{"compound": "Na2ZnHf2Se6", "space_group": "No. 12", "method": "r2SCAN+rVV10", "energy above hull [meV/atom]": 64, "cohesive energy [eV/atom]": 4.39, "density [g/cm³]": 5.93, "formation energy with spin-orbit coupling [eV/atom]": -1.341}
{"compound": "Ba2Pd6InBi", "space_group": "No. 12", "method": "r²SCAN", "colour CIELAB (L*)": 78, "colour CIELAB (a*)": -1, "colour CIELAB (b*)": 0.00, "colour CIELAB (C*)": 1}
{"compound": "Tl2Cr2USe6", "space_group": "C2/m", "method": "r2SCAN+rVV10", "other spins edge below the valence band top [eV]": 0.47, "other spins edge above the conduction band bottom [eV]": 1.10}
{"compound": "ScZrPd4Ga2", "space_group": "P-6m2", "method": "r²SCAN", "resistivity times mean free path along worst axis [×10⁻¹⁶ Ω m²]": 19.7}
{"compound": "β-NaAlO2", "method": "r²SCAN", "field gradient Vzz (Na) [×10²¹ V/m²]": -0.89, "field gradient's asymmetry (Na)": 0.52, "quadrupole coupling size (Na) [MHz]": 2.24, "highest NQR line (Na) [MHz]": 1.17, "field gradient Vzz (Al) [×10²¹ V/m²]": 0.21, "field gradient's asymmetry (Al)": 0.84}
{"compound": "Rb2BeMnS4", "space_group": "Fddd", "method": "r2SCAN+rVV10", "field gradient Vzz (Rb) [×10²¹ V/m²]": 2.90, "field gradient's asymmetry (Rb)": 0.14, "quadrupole coupling size (Rb) [MHz]": 9.37, "highest NQR line (Rb) [MHz]": 4.70, "field gradient Vzz (Be) [×10²¹ V/m²]": 0.013, "field gradient's asymmetry (Be)": 0.36}
{"compound": "Li2NiP2S6", "space_group": "No. 149", "method": "r²SCAN", "largest spin moment within a sphere [μB]": 1.44}
{"compound": "BiP2O7", "space_group": "No. 4", "method": "r²SCAN", "states at the Fermi level [per eV per atom]": 0.28}
{"compound": "C14H13NO3S", "space_group": "No. 2", "method": "r2SCAN+rVV10", "formation energy [eV per atom]": -0.18}
{"compound": "LaRu2GeN", "space_group": "No. 63", "method": "r²SCAN", "field gradient Vzz (N) [×10²¹ V/m²]": -1.81, "field gradient's asymmetry (N)": 0.55, "quadrupole coupling size (N) [MHz]": 0.893, "highest NQR line (N) [MHz]": 0.793}
{"compound": "Ta3VIr4", "space_group": "No. 10", "method": "r²SCAN", "mean Bader basin volume (Ta) [Å³]": 12.5, "mean Bader basin volume (V) [Å³]": 9.9, "mean Bader basin volume (Ir) [Å³]": 18.8}
{"compound": "ScThI6", "space_group": "P-31m", "method": "r2SCAN+rVV10", "field gradient Vzz (Sc) [×10²¹ V/m²]": -3.68, "field gradient's asymmetry (Sc)": 0.00, "quadrupole coupling size (Sc) [MHz]": 19.6, "highest NQR line (Sc) [MHz]": 4.20, "field gradient Vzz (Th) [×10²¹ V/m²]": -18.7, "field gradient's asymmetry (Th)": 0.00}
{"compound": "SrLaGaS4", "space_group": "No. 11", "method": "r2SCAN+rVV10", "field gradient Vzz (Sr) [×10²¹ V/m²]": -3.35, "field gradient's asymmetry (Sr)": 0.34, "quadrupole coupling size (Sr) [MHz]": 24.7, "highest NQR line (Sr) [MHz]": 4.07, "field gradient Vzz (La) [×10²¹ V/m²]": -10.9, "field gradient's asymmetry (La)": 0.88}
{"compound": "Ti2Fe2IrPtGa2", "space_group": "P-4m2", "method": "r²SCAN", "field gradient Vzz (Ti) [×10²¹ V/m²]": -0.76, "field gradient's asymmetry (Ti)": 0.83, "quadrupole coupling size (Ti) [MHz]": 4.52, "highest NQR line (Ti) [MHz]": 0.897, "field gradient Vzz (Ga) [×10²¹ V/m²]": -1.05, "field gradient's asymmetry (Ga)": 0.57}
{"compound": "Nb2P", "space_group": "No. 62", "method": "r²SCAN", "unscreened plasma energy of free electrons [eV]": 4.33, "least unscreened plasma energy over polarisations [eV]": 3.89, "lowest plasmon [eV]": 21.24, "plasmonic quality −ε1/ε2 at 633 nm": 0.00, "sunlight absorbed by an opaque piece [%]": 37, "daylight through a 10 nm film [%]": 20}
{"compound": "AgAl2", "space_group": "P-3m1", "method": "r²SCAN", "interband ε2 (0.5 eV)": 85, "interband ε2 (0.75 eV)": 64, "interband ε2 (1 eV)": 43, "interband ε2 (1.25 eV)": 45, "interband ε2 (1.5 eV)": 47, "interband ε2 (2 eV)": 24}
{"compound": "C24H22N4O8S2", "space_group": "P-1", "method": "r2SCAN+rVV10 shifted to the HSE06 gap", "refractive index at long wavelengths": 1.80, "electronic permittivity": 3.25, "refractive index at 589 nm": 1.86, "birefringence at long wavelengths": 0.399, "birefringence at 589 nm": 0.452, "Abbe number": 19}
{"compound": "BaPr2NiO5", "space_group": "No. 71", "method": "r2SCAN+U", "electron mass (along c) [m_e]": 0.59, "electron mass (along b) [m_e]": 0.88, "electron mass (along a) [m_e]": 3.0}
{"compound": "Ti6Zn5In", "space_group": "No. 71", "method": "r²SCAN", "elastic constant (C44) [GPa]": 102, "elastic constant (C55) [GPa]": 77.1, "elastic constant (C66) [GPa]": 103}
{"compound": "YFeCoSi2", "space_group": "No. 119", "method": "r²SCAN", "electrons per atom (filled shells, Y 4d)": 2.2, "band centre from the Fermi level (filled shells, Y 4d) [eV]": -2.85, "electrons per atom (filled shells, Fe 3d)": 7.1, "band centre from the Fermi level (filled shells, Fe 3d) [eV]": -1.73, "electrons per atom (filled shells, Co 3d)": 8.0, "band centre from the Fermi level (filled shells, Co 3d) [eV]": -2.00}
{"compound": "La4ZrZn5", "space_group": "No. 123", "method": "r²SCAN", "formation energy [eV per atom]": -0.29}
{"compound": "A15 V3Ge", "space_group": "No. 223", "method": "r²SCAN", "nearest neighbours (V–V) [Å]": 2.37, "nearest neighbours (V–Ge) [Å]": 2.65}
{"compound": "Sr3In2Bi3", "space_group": "Cmcm", "method": "r2SCAN+rVV10", "electrons per atom (filled shells, In 5s)": 1.6, "band centre from the Fermi level (filled shells, In 5s) [eV]": -5.14, "electrons per atom (filled shells, In 5p)": 2.1, "electrons per atom (filled shells, Bi 6s)": 1.8, "band centre from the Fermi level (filled shells, Bi 6s) [eV]": -10.96, "electrons per atom (filled shells, Bi 6p)": 4.0}
{"compound": "Tl2PaI4Br2", "space_group": "No. 12", "method": "r2SCAN+rVV10", "electrons per atom (filled shells, I 5p)": 5.2, "band centre from the valence band top (filled shells, I 5p) [eV]": -2.81, "electrons per atom (filled shells, Br 4p)": 5.3, "band centre from the valence band top (filled shells, Br 4p) [eV]": -3.39}
{"compound": "BaPd2Si", "space_group": "No. 59", "method": "r²SCAN", "mean Bader basin volume (Ba) [Å³]": 28.3, "mean Bader basin volume (Pd) [Å³]": 22.2, "mean Bader basin volume (Si) [Å³]": 18.9}
{"compound": "Ca2MgPd3Sb4", "space_group": "No. 115", "method": "r²SCAN", "wavelength (dip in reflectance) [nm]": 590, "reflectance (dip in reflectance) [%]": 31}
{"compound": "TlOsOBr4", "space_group": "No. 12", "method": "r2SCAN+rVV10", "mean Bader charge (Tl) [e]": 0.73, "mean Bader charge (Os) [e]": 1.60, "mean Bader charge (O) [e]": -0.90, "mean Bader charge (Br) [e]": -0.36}
{"compound": "La2MgSn", "space_group": "No. 123", "method": "r²SCAN", "elastic constant (C11) [GPa]": 87.8, "elastic constant (C12) [GPa]": 2.2, "elastic constant (C13) [GPa]": 42.7, "elastic constant (C33) [GPa]": 67.0, "elastic constant (C44) [GPa]": 39.2, "elastic constant (C66) [GPa]": 15.1}
{"compound": "ZrTi3Rh6", "space_group": "P21/m", "method": "r²SCAN", "volume [Å³ per atom]": 15.0}
{"compound": "AgV2(PO4)(P2O7)", "space_group": "No. 15", "method": "r2SCAN+U", "field gradient Vzz (Ag) [×10²¹ V/m²]": 7.27, "field gradient's asymmetry (Ag)": 0.89, "field gradient Vzz (V) [×10²¹ V/m²]": -7.32, "field gradient's asymmetry (V)": 0.43, "quadrupole coupling size (V) [MHz]": 9.21, "highest NQR line (V) [MHz]": 1.94}
{"compound": "MgNi2In2", "space_group": "Pmmn", "method": "r²SCAN", "states at the Fermi level [per eV per atom]": 0.51}
{"compound": "double perovskite Ca2ScSbO6", "method": "r²SCAN", "quadrupole coupling size (Sc) [MHz]": 2.97, "highest NQR line (Sc) [MHz]": 0.582, "field gradient Vzz (Sb) [×10²¹ V/m²]": -1.39, "field gradient's asymmetry (Sb)": 0.79, "quadrupole coupling size (Sb) [MHz]": 18.2, "highest NQR line (Sb) [MHz]": 5.00}